Computed values

formula & case & theory & remark & result \\
\hline
cyclo[CCCHCHCH] adsorbed on Al/Cu-terminated η2-CuAl(001) (axes b < c < a) & - & RPBE//rev-vdW-DF2 & the same calculation in rev-vdW-DF2 missed its lab check & E_form using CH4 gas and H2 gas as references 7.06 eV \\
adsorbed Ni(CH3C(O)CHC(CH2)O) fragment on the Al-terminated (100) facet of NiAl & - & r2SCAN+rVV10//rev-vdW-DF2 & the same calculation in rev-vdW-DF2 missed its lab check & formation energy taking Ni(s), CH4(g), H2O(g) and H2(g) as the reference states 2.17 eV \\
N on O's site near the interface of amorphous Al2O3 on amorphous InGa3Zn2O8 & 2.5 Å into the amorphous InGa3Zn2O8 from interface 1, at a site bonded to 2 Ga + 2 Zn, Fermi level at the VBM of amorphous InGa3Zn2O8, against N2 molecules and O2 molecules & HISS & one site in one model; not checked against measurements & defect formation energy E_f for q = 0 4.71 eV; defect formation energy E_f for q = -1 7.01 eV \\
Ga-on-Al substitution close to the Al2O3/GaN(0001) heterointerface & 4.9 Å into the amorphous Al2O3 from interface 2, the N face, (000-1), of GaN against Al2O3, at a site bonded to 5 O, Fermi level at the VBM of GaN, against α-Ga and fcc Al & HISS & one site in one model; a hybrid's energy for a metal is a doubtful reference; not checked against measurements & defect formation energy E_f for q = 0 3.20 eV \\
interstitial oxygen near the interface between amorphous HfO2 and the underlying amorphous In2O3 & 1.0 Å into the amorphous In2O3 from interface 1, bonded to 1 Hf + 2 In at charge +2, bonded to 2 Hf + 2 In at charge -2, Fermi level at the VBM of amorphous In2O3, against O2 molecules & HISS & one site in one model; the defect moves or rebonds away from this site; not converged with the cell's size; its depth differs with its charge; not checked against measurements & defect formation energy E_f for q = -1 3.40 eV; defect formation energy E_f for q = -2 5.08 eV \\
CH3CCH3 adsorbed on Al-terminated Ni2Al3(10-11) & - & r2SCAN+rVV10//rev-vdW-DF2 & the same calculation in rev-vdW-DF2 missed its lab check & E_form using CH4 gas and H2 gas as references 1.90 eV \\
a Ge vacancy near the interface of pseudomorphic Si on Si0.75Ge0.25(001) & 2.1 Å into the Si0.75Ge0.25 from interface 1, at a site bonded to 4 Si, Fermi level at the VBM of Si0.75Ge0.25, against Ge & DFT-r2SCAN & one site in one model; not checked against measurements & defect formation energy E_f for q = +2 4.37 eV; defect formation energy E_f for q = +1 4.13 eV; defect formation energy E_f for q = -2 4.77 eV \\
near-interfacial oxygen vacancy in the HfO2/Ge(001) system & 0.4 Å into the amorphous HfO2 from interface 1, the upper (001) face of Ge against HfO2, at a site bonded to 2 Ge + 1 Hf, Fermi level at the VBM of Ge, against O2 molecules & DFT-r2SCAN & one site in one model; not checked against measurements & defect formation energy E_f for q = 0 3.38 eV; defect formation energy E_f for q = -2 4.38 eV \\
As vacancy near the Al2O3/GaAs(001) interface with As termination & 0.7 Å into the GaAs from interface 1, the upper As-terminated (001) face of GaAs against Al2O3, at a site bonded to 2 Al + 2 Ga, Fermi level at the VBM of GaAs, against grey As & DFT-r2SCAN & one site in one model; the carrier is trapped on other atoms nearby; not checked against measurements & defect formation energy E_f for q = -2 4.35 eV \\
W vacancy near the interface of amorphous HfO2 on monolayer WS2 & 3.1 Å into the monolayer WS2 from interface 2, at a site bonded to 6 S, Fermi level at the VBM of monolayer WS2, against bcc W & r2SCAN+rVV10 & one site in one model; not checked against measurements & defect formation energy E_f for q = 0 6.85 eV \\
a Si vacancy near the interface of SiO2 on 4H-SiC(1-100) & 5.6 Å into the 4H-SiC from interface 2, at a site bonded to 4 C, Fermi level at the VBM of 4H-SiC, against Si & HISS & one site in one model; not checked against measurements & defect formation energy E_f for q = -1 9.97 eV; defect formation energy E_f for q = -2 12.90 eV; defect formation energy E_f for q = -3 16.19 eV; defect formation energy E_f for q = -4 20.03 eV \\
Ni(tmeda)Cl adsorbed on Ni/Si-terminated NiSi(010) (axes b < a < c) & tmeda: tetramethylethylenediamine & RPBE//rev-vdW-DF2 & the same calculation in rev-vdW-DF2 missed its lab check; may include a sideways shift of the top layer, which this method favours & ΔEf (vs. Ni(s), CH4(g), NH3(g), HCl(g), H2(g)) 6.04 eV \\
CH3O adsorbed on the Ir(111) surface with 1.9 preadsorbed acetylacetonate ligands per nm² & 1.61 nm² cell, acac: acetylacetonate & optB88-vdW//rev-vdW-DF2 & the same calculation in rev-vdW-DF2 missed its lab check on clean surfaces & E_form (ref. CH4(g), H2O(g), H2(g)) 0.86 eV \\
adsorbed C2H5 on Ru(0001) with preadsorbed CO at 9.8 per nm² & 1.02 nm² surface supercell & r2SCAN+rVV10//rev-vdW-DF2 & the same calculation in rev-vdW-DF2 missed its lab check on clean surfaces & E_form using CH4 gas and H2 gas as references 0.92 eV; adsorption energy difference from the bare surface (positive if weaker) 0.20 eV \\
adsorbed Al(CH3)3F on Al-terminated Al3Ta(110) carrying 8.6 pre-adsorbed C per nm² & 1.4 nm² surface supercell & optB88-vdW//rev-vdW-DF2 & the same calculation in rev-vdW-DF2 missed its lab check on clean surfaces; the surface itself rearranges; the layer rearranges into a lower form than its reference; the layer has a lower arrangement that the search missed; may include a further rebuilding of the surface & formation energy taking Al(s), CH4(g), HF(g) and H2(g) as the reference states -2.19 eV \\
substitutional Ga on the Si site near the interface of SiO2 on the polar faces of GaN & 3.5 Å into the amorphous SiO2 from interface 1, the Ga face, (0001), of GaN against SiO2, at a site bonded to 4 O, Fermi level at the VBM of GaN, against α-Ga and Si & HISS & one site in one model; a hybrid's energy for a metal is a doubtful reference; not checked against measurements & defect formation energy E_f for q = 0 6.26 eV; defect formation energy E_f for q = -1 7.16 eV \\
atomic Ir adsorbed on Al/Ir-terminated IrAl(110) precovered with 15.6 Al per nm² & 1.02 nm² surface supercell & optB88-vdW//rev-vdW-DF2 & the same calculation in rev-vdW-DF2 missed its lab check on clean surfaces & formation energy, Ir(s) reference -0.10 eV; adsorption energy difference from the bare surface (positive if weaker) -1.65 eV \\
interstitial-type O defect near the interface of an orthorhombic Hf0.5Zr0.5O2(100) layer on non-crystalline SiO2 & 1.6 Å into the orthorhombic Hf0.5Zr0.5O2 from interface 2, bonded to 2 Hf + 1 O + 1 Zr at charge +2, bonded to 1 Hf + 2 Zr at charge -2, Fermi level at the VBM of orthorhombic Hf0.5Zr0.5O2, against O2 molecules & DFT-HSE06 & one site in one model; not checked against measurements & defect formation energy E_f for q = +1 -0.08 eV; defect formation energy E_f for q = 0 0.95 eV \\
vacant oxygen site near the boundary between (11-20)-oriented ZnO and its amorphous Al2O3 overlayer & within amorphous Al2O3 at 4.2 Å from interface 2, bonded neighbors of site: 3 Al, EF − EV(ZnO) = 0, vs. molecular O2 & HISS & one site in one model; not converged with the cell's size; a lower structure may be missing; not checked against measurements & defect formation energy E_f for q = +2 -2.22 eV \\
Hf(CpH)(NH2)Cl adsorbed on Hf/N-terminated HfN(100) & - & optB88-vdW//rev-vdW-DF2 & the same calculation in rev-vdW-DF2 missed its lab check & ΔEf (vs. Hf(s), CH4(g), HCl(g), NH3(g), H2(g)) 0.07 eV \\
interstitial Cl in a non-crystalline In-Ga-Zn mixed oxide (In:Ga:Zn = 4:1:1 by moles of metal) & at a site where it rests at charge -1 as a chloride ion, with Cl bonded to In at 2.60 Å, In at 2.77 Å, In at 2.85 Å, In at 2.87 Å, Fermi level at the conduction band minimum, against ½Cl2 & DFT-HSE06 & a learned potential made the glass; not checked against measurements; one site in one model & E^f (q = -1) -0.22 eV \\
O on N's site near the interface of SiO2 on Si3N4 & 2.4 Å into the amorphous Si3N4 from interface 2, at a site bonded to 3 Si, Fermi level at the VBM of amorphous Si3N4, against O2 molecules and N2 molecules & HISS & one site in one model; not checked against measurements & defect formation energy E_f for q = +1 -3.86 eV \\
adsorbed H atom on the Si-terminated TaSi2(10-12) surface precovered with 7.9 CH3/nm² & 1.53 nm² surface supercell & r2SCAN+rVV10//rev-vdW-DF2 & the same calculation in rev-vdW-DF2 missed its lab check on clean surfaces; the surface itself rearranges; the layer has a lower arrangement that the search missed & formation energy w.r.t. H2 gas -0.85 eV; adsorption energy difference from the bare surface (positive if weaker) -0.39 eV \\
SiHI2 adsorbate on delta-Ni2Si(100) indexed with b < a < c, Ni termination, precovered with Cl at 5.7 nm⁻² & 1.05 nm² surface supercell & r2SCAN+rVV10//rev-vdW-DF2 & the same calculation in rev-vdW-DF2 missed its lab check on clean surfaces & E_form (ref. HI(g), SiH4(g), H2(g)) -3.46 eV \\